Simulation summary

HSE06 gives rhombohedral CoLaO3 a lattice constant a of 5.394 Å and a lattice constant c of 12.95 Å. As measured, it has a = 3.824 Å (perovskite).